{"compound": "Mn2CuZn", "space_group": "P4/mmm", "method": "SevenNet-0 (machine-learned potential)", "formation energy per atom [eV per atom]": 0.1}
{"compound": "trigonal Mo1 P3 Ta1 W1", "space_group": "#156", "method": "revTPSS", "DOS within ~0.2 eV of E_F [states/eV per atom]": 0.424}
{"compound": "orthorhombic barium monosilicide", "space_group": "#63", "system": "pressurized to 1.5 GPa", "method": "DFT-r2SCAN", "remark": "doubtful", "avg. Fermi velocity v_F [10⁵ m/s]": 3.253}
{"compound": "orthorhombic B2 In1 N3", "space_group": "#36", "method": "DFT-PBE", "remark": "doubtful: it includes the strain energy of another functional's geometry", "formation energy per atom [eV per atom]": -0.5}
{"compound": "orthorhombic As1 Nb1 P1 Ta1", "space_group": "#44", "method": "DFT-PBE", "maximum distance from Ta to its first-shell neighbors [Å]": 2.629}
{"compound": "Pb2ZrSnSe6", "space_group": "Cm", "system": "+1.5% shear strain between [100] and [010]", "method": "DFT-r2SCAN", "m_e* [mₑ]": 0.62}
{"compound": "rhombohedral Co3 Pt1 Si4", "space_group": "#146", "method": "MACE-MPA-0 (machine-learned potential)", "second-order elastic constant C44 [GPa]": 74.37}
{"compound": "rhombohedral Au3 Zn2", "space_group": "#166", "method": "PET-MAD-S 1.6 (machine-learned potential)", "remark": "without LO-TO splitting", "ω_max(Γ) [1/cm]": 200}
{"compound": "hexagonal Ca1 O2 Sr1", "space_group": "#187", "method": "DFT-PBEsol", "min. optical phonon freq. at Γ (imag. as negative) [1/cm]": 147.7, "mean clamped-ion dielectric constant": 4.000}
{"compound": "rhombohedral Al2 As3 In3 P2", "space_group": "#160", "method": "PBE0", "calculated band gap [eV]": 2.0}
{"compound": "Pb2BiNbO6", "space_group": "Pmm2", "system": "at 6 GPa", "method": "rev-vdW-DF2", "atomic volume [A^3/atom]": 15}
{"compound": "trigonal Ba2 K1 O9 Ta3", "space_group": "#164", "method": "MACE-MPA-0 (machine-learned potential)", "formation energy per atom [eV per atom]": -3.0}